DFT results

binary-encounter-Bethe (BEB) theory on Hartree-Fock orbitals with an ωB97M-V threshold run on gaseous Ti(O)H, name: hydridooxotitanium (remark: not checked against measurements; its ionization threshold is unsure; Hartree-Fock's electronic state may differ from DFT's) finished: peak value of the total electron ionisation cross-section Q_ion = 6.62 Å², incident electron energy at maximum ionization cross section = 68 eV
binary-encounter-Bethe (BEB) theory on Hartree-Fock orbitals with an ωB97M-V threshold run on gaseous InMe2(hfac), name: (hexafluoroacetylacetonato)dimethylindium (remark: not checked against measurements) finished: kiz (Maxwellian, Te = 2 eV) = 2.8e-16 m³/s, kiz (Maxwellian, Te = 3 eV) = 2.5e-15 m³/s, kiz (Maxwellian, Te = 5 eV) = 1.9e-14 m³/s, kiz (Maxwellian, Te = 10 eV) = 1.2e-13 m³/s
DFT-r2SCAN run on a-InGaZnO4 at a low density of 5.24 g/cm³, Ga atom (bonded to 4 O; 3.16 Å from the defect) at interstitial H (charge -1; as a hydroxyl; nearest metals Ga at 2.4 Å, Zn at 2.8 Å, In at 2.9 Å, Ga at 3.0 Å and Ga at 3.2 Å) (remark: not checked against measurements; a learned potential made the glass; it may ionize in a larger cell; metals trap two of the electrons, and in HSE06 such forms are almost never as stable as charge +1; includes a lasting rearrangement of the glass; without the cell's charged background, about 0.2 eV higher per unit of positive charge; with the core hole its sign may differ) finished: ΔEB(Ga 1s, initial state) with respect to the pristine-film Ga average = -0.15 eV, defect-induced initial-state shift in the Ga 1s binding energy of the same atom = 0.09 eV
detailed balance with unit sticking on RPBE//rev-vdW-DF2 run on AlCl2I adsorbed on Al-terminated Al3Ti(110) (remark: the same calculation in rev-vdW-DF2 missed its lab check on binding energies) finished: log10 k_des(200 °C) in s⁻¹ = 4.6, log10 k_des(300 °C) in s⁻¹ = 6.8, log10 k_des(400 °C) in s⁻¹ = 8.2